Q: What does DFT (r2SCAN) give for Ac1 Cd1 In1 O4 (space group Pnma, no. 62)?
A: The theoretical VBM–CBM gap is 2.0 eV.